First-principles data

* gaseous Rh(N(CH3)2)(CO)4: ωB97X-D3(BJ) dipole moment 1.31 D